Simulation summary

LDA (VWN) predicts that the NiSi2 (111) surface [Fm-3m] (12.6 Å thick film) (remark: doubtful: it includes the strain energy of another functional's geometry) has a γ_surf of 1.28 J m⁻².

LDA predicts that the (100) surface of LaSi2NbO8 [I-4m2] (10.3 Å film) has an ionisation energy of 7.26 eV.

GGA-PBEsol predicts that the (010) surface of RbPbI3 [Pnma] (9.5 Å film) has an ionisation energy of 5.73 eV.

GGA-PBE predicts that a substitutional In impurity at the Li site (InLi) in GaMg2Li [Fm-3m] (1 of 8 replaced) (remark: doubtful: it includes the strain energy of another functional's geometry) has a substitution energy of 0.77 eV.

HSE06@PBE gives ordered Mg0.5Cd0.25Zn0.25O [Amm2] a computed band gap of 2.96 eV.

GGA-PBE gives Y substituting for Hf in rock-salt HfC [Fm-3m] (1 in 16) (remark: doubtful: it includes the strain energy of another functional's geometry) a substitution energy of 1.94 eV.

GGA-PBEsol gives a neutral vacancy on the Bi sublattice (VBi) in BiTlNa6 [R-3m] (32-atom supercell, referenced to the pure elements) a formation energy of 1.77 eV.

GGA-PBEsol predicts that In substituting for Ge (4-fold site) in gamma-Ge3N4 [Fd-3m] (1 in 12) (remark: doubtful: the moment doesn't fit the electron count, so bands are partly filled on this k-mesh) has a computed maximum bandgap in the neighbourhood of the Fermi energy of 1.424 eV and a computed electronic gap between occupied and empty levels of 0.000 eV.